DFT results

r²SCAN run on CuAu-type In0.5Ga0.5As, defect pair of a Ga-site vacancy and Be incorporated on the Ga sublattice, ordered alloy (remark: Be_Ga–v_Ga can rearrange into a lower defect; v_Ga can rearrange into a lower defect) finished: pair binding energy for Be_Ga⁻ + V_Ga⁻ ⇌ (Be_Ga–V_Ga)²⁻ (isolated defects minus complex) = -0.23 eV, pair binding energy for Be_Ga⁻ + V_Ga²⁻ ⇌ (Be_Ga–V_Ga)³⁻ (isolated defects minus complex) = -0.36 eV
r2SCAN with HSE06 band edges run on monoclinic RbIn5S8 [C2/m], native Rb interstitial, growth conditions giving the lowest defect formation energy finished: formation energy E_f of the defect with charge +1 for a Fermi level at the top of the valence band = 0.80 eV, formation energy E_f of the defect with charge 0 for a Fermi level at the top of the valence band = 3.13 eV, formation energy E_f of the defect with charge -1 for a Fermi level at the top of the valence band = 5.96 eV
HSE06 run on kesterite Cu2BeSnSe4, (102) surface, top layer 2 Se, then Cu2BeSnSe, from the bulk band edges finished: electron affinity χ = 4.57 eV
r2SCAN+rVV10 with HSE06 band edges run on monoclinic As2Se2S [C2/m], Se on the As site, 4i site at (0.11, 0, 0.42), under the growth conditions most favorable for the defect finished: E_form (EF at midgap) = 0.61 eV
r2SCAN with HSE06 band edges run on rhombohedral ZnAlPSe [R3m], Se on the P site, growth conditions giving the lowest defect formation energy finished: formation energy E_f of the defect with charge +1 for a Fermi level at the top of the valence band = -1.34 eV, formation energy E_f of the defect with charge 0 for a Fermi level at the top of the valence band = 1.51 eV, formation energy E_f of the defect with charge -1 for a Fermi level at the top of the valence band = 4.40 eV
r²SCAN run on tetragonal ThCu2Si2 [I4/mmm] finished: average volume per atom = 16.5 Å³/atom
r2SCAN+rVV10 with HSE06 band edges run on tetragonal ordered Mg0.4Cd0.6Te0.2S0.8 [I-4m2], H at an interstitial site finished: transition level ε(+/-) measured from the VBM = 1.08 eV, transition level ε(+/-) measured down from the CBM = 0.69 eV
r²SCAN run on Ca4ZrN4 [P-1] finished: average volume per atom = 17.0 Å³/atom